PBEsol predicts that a (1 0 0) slab of Mg2LaZn4 in I4/mmm (10.4 Å thick layer) has a surface energy γ of 1.12 J m⁻². PBEsol predicts that the (101) surface of ScV2Ga4 in I4/mmm (8.0 Å film) has a surface energy γ of 1.74 J m⁻². PET-MAD-S 1.6 (machine-learned potential) gives a (11-20) slab of MgCdSeTe in R3m (11.0 Å thick layer) a surface energy γ of 0.35 J m⁻². MACE-MPA-0 (machine-learned potential) predicts that a (1 0 0) slab of Hf5CN4 in C2/m (18.5 Å thick layer) has a surface energy γ of 2.49 J m⁻². HSE12s+SOC predicts that a (10-10) slab of ReO3 in P6/mmm (9.3 Å thick layer) (remark: doubtful: it includes the strain energy of another functional's geometry) has a surface energy γ of 1.27 J m⁻². r²SCAN predicts that a (0 1 0) slab of Y2RhSn in P21/m (7.7 Å thick layer) has a surface energy γ of 1.24 J m⁻². HSEsol+SOC gives a (1 0 0) slab of CaPd2GeSi in I4mm (6.3 Å thick layer) (remark: doubtful: it includes the strain energy of another functional's geometry) a surface energy γ of 1.24 J m⁻². r²SCAN predicts that the (100) surface of MgZn2S2Te in Imm2 (6.0 Å film) has a surface energy γ of 0.42 J m⁻². HSE06 gives a (11-20) slab of NiCu3Al3 in R3m (4.0 Å thick layer) (remark: doubtful: it includes the strain energy of another functional's geometry) a surface energy γ of 1.52 J m⁻². HISS predicts that a (0 1 0) slab of Y4CuIn in P21/m (10.4 Å thick layer) (remark: doubtful: it includes the strain energy of another functional's geometry) has a surface energy γ of 1.22 J m⁻². HSE06 predicts that the (100) surface of Mg4Ag3 in I4/mmm (8.3 Å film) (remark: doubtful: it includes the strain energy of another functional's geometry) has a surface energy γ of 0.97 J m⁻². r²SCAN gives a (10-10) slab of La3IrNi2Zn3 in P-62m (12.3 Å thick layer) a surface energy γ of 1.13 J m⁻².